Calculated properties

We ran GGA-PBE on a Pb substitutional on Al in A15 V₃Al (1 in 8) and found that its cell spin magnetic moment is 0.002 μB and its largest atomic spin magnetic moment is 0.000 μB.
We ran r2SCAN meta-GGA on a neutral Zn vacancy defect (site 1 of 3) in ordered Mg₀.₅Zn₀.₅O (P3m1) (36-atom cell) and found that its cell spin magnetic moment is 2 μB and its largest atomic spin magnetic moment is 0.345 μB.
We ran GGA-PBEsol on a neutral Ag vacancy defect (site 2 of 2) in NaAgCl₂ (sodium silver chloride) (P2/m) (24-atom cell) and found that its cell spin magnetic moment is 0.999 μB and its largest atomic spin magnetic moment is 0.219 μB.
When a S substitutional on N (site 2 of 4) in alpha-silicon nitride (1 in 16) is calculated with revPBE, the cell spin magnetic moment is 0.955 μB and the largest atomic spin magnetic moment is 0.167 μB.
We ran PBE+D4 on an As substitutional on S (site 2 of 3) in ordered GaSe₀.₂₅S₀.₇₅ (P3m1) (1 in 12) (remark: doubtful) and found that its cell spin magnetic moment is 0.192 μB and its largest atomic spin magnetic moment is 0.079 μB.
We ran GGA-PBEsol on a Nb substitutional on Zr (site 2 of 2) in ordered Hf₀.₂₅Zr₀.₇₅O₂ (P4̄m2) (1 in 12) and found that its cell spin magnetic moment is 1 μB.
We ran GGA-PBE on a Zr substitutional on Y (site 1 of 3) in LaY₃O₆ (lanthanum yttrium oxide) (P3m1) (1 in 12) (remark: doubtful: the moment doesn't fit the electron count, so bands are partly filled on this k-mesh) and found that its cell spin magnetic moment is 0.823 μB and its largest atomic spin magnetic moment is 0.196 μB.
We ran PBE+D3(BJ) on a Pb substitutional on Al in ordered Ga₀.₅Al₀.₅N (C222) (under -0.5% of biaxial strain in the (110) plane ({100} on the underlying cubic axes), 1 in 8) and found that its cell spin magnetic moment is 0.926 μB and its largest atomic spin magnetic moment is 0.118 μB.
When a neutral Li antisite on the Nb site in KLi₄NbO₅ (potassium lithium niobium oxide) (P1̄) (44-atom cell) is calculated with GGA-PBEsol, the cell spin magnetic moment is 4 μB and the largest atomic spin magnetic moment is 0.684 μB.
We ran DFT-LDA on a Pb substitutional on Bi in bismuth selenoiodide (Pnma) (1 in 8) (remark: doubtful) and found that its cell spin magnetic moment is 0.001 μB and its largest atomic spin magnetic moment is 0.000 μB.
When a Pd substitutional on Li in LiNbO3-type lithium tantalate (1 in 8) is calculated with rSCAN, the cell spin magnetic moment is 1 μB and the largest atomic spin magnetic moment is 0.779 μB.
When a Hg substitutional on Ga (site 3 of 3) in ordered Ga₁.₅Al₀.₅O₃ (R3) (1 in 12) is calculated with DFT-LDA, the cell spin magnetic moment is 1 μB and the largest atomic spin magnetic moment is 0.138 μB.
When a neutral O vacancy defect (next to 2 Sc) in Ba₂ScTaO₆ (barium scandium tantalum oxide) (P4/mmm) (30-atom cell) is calculated with GGA-PBEsol (remark: doubtful: the moment doesn't fit the electron count, so bands are partly filled on this k-mesh), the cell spin magnetic moment is 1.035 μB and the largest atomic spin magnetic moment is 0.081 μB.
We ran GGA-PBEsol on Hf substituting for Sc in thortveitite (Sc2Si2O7) (C2/m) (1 in 6) (remark: doubtful) and found that its cell spin magnetic moment is 0.410 μB and its largest atomic spin magnetic moment is 0.094 μB.
We ran PBEsol+U on a Nb substitutional on Ti in cubic strontium titanate (Pm3̄m) (1 in 8) (remark: doubtful) and found that its cell spin magnetic moment is 0.333 μB and its largest atomic spin magnetic moment is 0.090 μB.
When a Fe substitutional on Zn (site 2 of 2) in ordered Mg₀.₄Cd₀.₂Zn₀.₄O (R3m) (25% Fe) is calculated with GGA-PBEsol (remark: doubtful: the moment doesn't fit the electron count, so bands are partly filled on this k-mesh), the cell spin magnetic moment is 4.205 μB and the largest atomic spin magnetic moment is 3.632 μB.
When a Ga substitutional on C in Na₂PdC₂ (sodium palladium carbide) (P3̄m1) (under -2% of biaxial strain in the (0001) plane (on the ordered crystal's own axes), 1 in 12) is calculated with GGA-PBE, the cell spin magnetic moment is 1 μB and the largest atomic spin magnetic moment is 0.471 μB.
We ran r2SCAN meta-GGA on Sb substituting for Pb (site 2 of 2) in Pb2SnTiO6 (R3m) (1 in 6) (remark: doubtful: the moment doesn't fit the electron count, so bands are partly filled on this k-mesh) and found that its cell spin magnetic moment is 0.892 μB and its largest atomic spin magnetic moment is 0.634 μB.
We ran PBE+D3(BJ) on a Bi substitutional on Pb in 4H-lead iodide (P6₃mc) (1 in 8) (remark: doubtful: the moment doesn't fit the electron count, so bands are partly filled on this k-mesh) and found that its cell spin magnetic moment is 0.556 μB and its largest atomic spin magnetic moment is 0.176 μB.
We ran PBE+rVV10L on a Si substitutional on Sb in CdSbS₂Br (C2/m) (16.7% Si) and found that its cell spin magnetic moment is 0.997 μB and its largest atomic spin magnetic moment is 0.238 μB.
We ran r2SCAN+D3(BJ)-ATM on a Ga substitutional on Zn (site 4 of 5) in 15R-zinc sulfide (1 in 20) (remark: doubtful: the moment doesn't fit the electron count, so bands are partly filled on this k-mesh) and found that its cell spin magnetic moment is 0.778 μB and its largest atomic spin magnetic moment is 0.181 μB.
When a neutral Co vacancy in Li2Co3NbO8 (R-3m) (28-atom cell) is calculated with GGA-PBEsol, the cell spin magnetic moment is 3.001 μB and the largest atomic spin magnetic moment is 0.552 μB.
When N substituting for O (next to 1 Ge and 2 Hf) in HfGeO4 (Cmmm) (25% N) is calculated with GGA-PBE, the cell spin magnetic moment is 1 μB and the largest atomic spin magnetic moment is 0.574 μB.
We ran GGA-PBEsol on W substituting for I in LiIO3 (P3) (1 in 6) and found that its cell spin magnetic moment is 0.993 μB and its largest atomic spin magnetic moment is 0.168 μB.
When a neutral K vacancy defect in cubic K₂Sn₂O₃ (28-atom cell) is calculated with WC (remark: doubtful), the cell spin magnetic moment is 0.481 μB and the largest atomic spin magnetic moment is 0.045 μB.
When an As substitutional on S in vysotskite (palladium sulfide) (P4₂/m) (1 in 16) is calculated with GGA-PBEsol (remark: doubtful: the moment doesn't fit the electron count, so bands are partly filled on this k-mesh), the cell spin magnetic moment is 0.523 μB and the largest atomic spin magnetic moment is 0.057 μB.
We ran GGA-PBE on a neutral Sc vacancy defect (site 2 of 2) in YSc₂AlN₄ (yttrium scandium aluminum nitride) (P2/m) (32-atom cell) (remark: doubtful: the moment doesn't fit the electron count, so bands are partly filled on this k-mesh) and found that its cell spin magnetic moment is 1.174 μB and its largest atomic spin magnetic moment is 0.245 μB.
We ran PBE+D3(BJ)+U on a neutral Zn vacancy defect in ordered Mg₀.₇₅Zn₀.₂₅O (Pm3̄m) (32-atom cell) (remark: doubtful) and found that its cell spin magnetic moment is 2 μB.
When a Rh substitutional on Pt in Sr₄PtO₆ (strontium platinum oxide) (R3̄c) (1 in 4) is calculated with GGA-PBEsol, the cell spin magnetic moment is 1 μB and the largest atomic spin magnetic moment is 0.517 μB.
We ran DFT-LDA on a P substitutional on O (next to 3 Ga) in ordered InGa₀.₅Al₀.₅O₃ (P6̄m2) (4.17% P) (remark: doubtful: the moment doesn't fit the electron count, so bands are partly filled on this k-mesh) and found that its cell spin magnetic moment is 0.875 μB and its largest atomic spin magnetic moment is 0.356 μB.
When Si substituting for Ga (site 2 of 8) in Ga8Te2Se3S3 (P3m1) (1 in 24) is calculated with DFT-LDA (remark: doubtful), the cell spin magnetic moment is 0.243 μB and the largest atomic spin magnetic moment is 0.036 μB.
We ran r2SCAN meta-GGA on a neutral Mn-on-Nb antisite in TaNbMn4 (F-43m) (24-atom cell) (remark: doubtful) and found that its cell spin magnetic moment is 24.09 μB.